Computed values

We ran PBEsol on tetragonal VRh₂Ni in No. 123 and found that its enthalpy of formation is -0.34 eV per atom.

When monoclinic V₆C₅ in No. 12 is calculated with r2SCAN+SOC, the density of states within about 0.4 eV of the Fermi energy is 0.465 states/eV per atom.

When monoclinic Ta₉Sn₂Pb in No. 12 (-3.6% (100) biaxial strain) is calculated with PET-OMAD-S (machine-learned potential) (remark: without LO-TO splitting), the maximum zone-center phonon frequency (no LO-TO splitting) is 213 1/cm.

We ran rVV10 on trigonal Ga₄Al₄TeSe₇ in No. 156 (uniaxial [112̄0] strain of -1%) and found that its volume is 26.2 Å³/atom.

When orthorhombic Hf₂Nb₂N₃ in No. 44 is calculated with r2SCAN, the theoretical density is 11.04 g/cm^3, the average nearest-neighbour interatomic distance is 2.173 Å, the unit cell dimension a is 4.447 Å, the unit cell dimension b is 4.470 Å, the c-axis lattice parameter is 8.854 Å and the mean distance between the Nb site and its first-shell neighbors is 2.225 Å.

We ran HSE06 on tetragonal Lu₂PdAg in No. 123 (uniaxial [110] strain of +1.5%) and found that its volume is 21.8 Å³/atom.

When tetragonal Ti₂Ni₂Cu₂InAl in No. 115 (in the Ti₂Pt₂Cu₂InAl lattice) is calculated with PBEsol, the calculated bandgap energy is 0.00 eV.

We ran r2SCAN+rVV10 on L21 Co₂MnGa and found that its volume is 11.3 Å³/atom.

When trigonal K₄SeSO₆ in No. 156 (-3% (0001) biaxial strain, out-of-plane dimension fixed) is calculated with r2SCAN+D3(BJ), the lowest optical-branch frequency at the BZ center (negative for an imaginary mode) is -71.34 1/cm, the ε_∞ (isotropic average) is 2.556, the directionally averaged long-wavelength refractive index is 1.599 and the optical anisotropy Δn (n_e − n_o) is -0.044.

We ran PBEsol+SOC on Fe6Co4NiPd in C2/m and found that its magnetic moment per atom is 2.03 μB per atom.

When monoclinic Y₆In₂GaP₃ in No. 12 is calculated with N12, the calculated bandgap energy is 0.00 eV.

We ran MS-PBEl on rhombohedral ordered OsSi₀.₇₅Ge₀.₂₅ in No. 146 and found that its calculated bandgap energy is 0.46 eV.

When tetragonal WAl in No. 123 (in the TiAl lattice) is calculated with HSEsol, the lowest optical-branch frequency at the BZ center (negative for an imaginary mode) is 196.6 1/cm.

When rhombohedral Ga₃Al₂As₄Sb in No. 160 (in the Ga₃Al₂P₄Sb lattice) is calculated with TM (remark: doubtful: the cell isn't fully relaxed), the calculated lowest direct bandgap is 0.584 eV.

We ran r2SCAN+SOC on rhombohedral Na₄BaP₂ in No. 166 and found that its enthalpy of formation is -0.67 eV per atom.

When Ti2ZnN in P63/mmc (+2.4% uniaxial strain along [1-100]) is calculated with MACE-MPA-0 (machine-learned potential), the lowest optical-branch frequency at the BZ center (negative for an imaginary mode) is 68.10 1/cm.

We ran PET-OMat-S (machine-learned potential) on tetragonal CsKRb₂Mg₄P₄ in No. 107 and found that its elastic constant C44 is 13.29 GPa, its Poisson's ratio (Hill) is 0.188, its v_L (polycrystal) is 4.017 km s⁻¹, its polycrystalline shear wave velocity is 2.491 km s⁻¹ and its θ_D^el is 270.1 K.

We ran r2SCAN on tetragonal BaFCl in No. 129 (in the EuFCl lattice) and found that its lowest optical-branch frequency at the BZ center (negative for an imaginary mode) is 87.32 1/cm.

When Al2TeSSe in Cc is calculated with r2SCAN, the enthalpy of formation is -0.92 eV per atom.

We ran PBEsol on cubic MgPdCuGa in No. 216 and found that its elastic constant C44 is 67.30 GPa and its Poisson's ratio (Hill) is 0.369.

When rhombohedral CdPbTe₂ in No. 160 is calculated with BEEF-vdW, the hole eff. mass (directional harmonic avg.) is 0.618 m_e.

We ran r2SCAN+SOC on CaMgAg4Se8 in I-4 (remark: doubtful: the average over energy may be far from the value at the Fermi level itself, and can even change the other way) and found that its density of states within about 0.4 eV of the Fermi energy is 0.291 states/eV per atom.

We ran PBEsol on tetragonal BaSeO₄ (barium selenate) in No. 141 (remark: without LO-TO splitting) and found that its maximum zone-center phonon frequency (no LO-TO splitting) is 839 1/cm.

We ran PBEsol on orthorhombic Sc₂CuAl in No. 38 and found that its Poisson's ratio (Hill) is 0.302, its v_L (polycrystal) is 5.725 km s⁻¹, its polycrystalline shear wave velocity is 3.050 km s⁻¹ and its θ_D^el is 383.9 K.